Computed values

Compound	Space group	Case	Theory	Remark	Theoretical band gap [eV]
Y3Co2Pd	P4/mmm	-	HSE06 hybrid DFT	-	0.00
Ag2GaBO4	I-4	-	HSE06 hybrid DFT	-	2.07
InS3	P1	-	optB86b-vdW	-	0.97
Ga2In2As2PSb	P2	-	r2SCAN+SOC	doubtful: the gap is so narrow that the bands may be crossed or inverted	0.03
Ba2SrGa2AsP3	Cm	-	r2SCAN50+SOC	-	2.65
Ta2AgBr12	P-1	-	DFT-LDA	-	0.00
antiperovskite tetramanganese nitride	-	+1.5% uniaxial strain along [001], other dimensions held	DFT-LDA	-	0.00
sodium manganese(III) oxide	P2/c	-	HSE06 hybrid DFT	-	3.53
Sc2AlN3	I4/mmm	-	optB88-vdW	-	0.30
Mo2SSeTe2	R3m	+2.4% biaxial strain in the (0001) plane	revPBE0	-	1.23
Ga2Al2PAs3	Fmm2	-	MS1	-	1.54
GeSi3C3Sn	Cm	+1% biaxial strain in the (010) plane, other dimensions held	HSE06 hybrid DFT	-	0.66